Task: estimate the ωB97X-D3(BJ) result for gaseous nBuSH (name: 1-butanethiol).
Answer: Hirshfeld charge summed over the atoms of the CH3 moiety 0.00 e, lowest net charge of one CH2 group from Hirshfeld population analysis 0.00 e, highest sum of Hirshfeld atomic charges within one CH2 group 0.02 e and Hirshfeld charge summed over the atoms of the SH moiety -0.03 e

Task: estimate the transition-state theory on ωB97M-V//r²SCAN+rVV10 result for the reaction Hf(NMe2)4 → HfC8H24N4(H)* (in which the surface's O-H bond parts, with what it took from the surface in brackets; Hf(NMe2)4 = tetrakis(dimethylamido)hafnium) at a full inhibitor layer of bis(dimethylamino)dimethylsilane (bound by SiMe2(NMe2)2 + H* → SiC4H12N* + C2H7N; 1.7 per nm²) on amorphous HfO2 with 6.7×10¹⁴ OH/cm² (supercell area 1.19 nm², p_gas = 10 Pa) (remark: not checked against measurements; a product has no bond to the surface, and might desorb; one patch of a glass that a learned potential made; the product can fall back, so it assumes a further step that takes 1 s; with estimated vibrations).
Answer: log10(r_net / s⁻¹) per site at 150 °C, competing reactions neglected -17.4, log10(r_net / s⁻¹) per site at 250 °C, competing reactions neglected -18.0 and log10(r_net / s⁻¹) per site at 350 °C, competing reactions neglected -18.5

Q: What does ωB97M-V//ωB97X-D3(BJ) give for the gas-phase dissociation ZnH(tBu)⁻ → Zn(tBu)⁻ + H (remark: not checked against measurements; the ion is at best metastable)?
A: The dissociation energy (T = 0 K) is 2.01 eV.

Task: estimate the r²SCAN+rVV10 result for the reaction Si-CH3 + HF → Si-F + CH4 of one molecule with one Si-CH3 bond in methylated silica glass (SiCOH) with three Si atoms for every two methyl groups (simulation cell Si27C18O45H54) (at one 1.84 Å bond picked for a low product, with the attacked Si bonded to 3 O and 1 C, and the leaving C to 3 H and 1 Si at angles of 107°, 112° and 113° to the bond, at the transition state) (remark: the glass is a bond-switching model).
Answer: net atomic charge on the attacked Si (Bader) 3.20 e, net atomic charge of the leaving C from Bader analysis -0.71 e, partial charge (Bader) on the molecule's F -0.80 e and Bader charge on the transferred H atom 0.42 e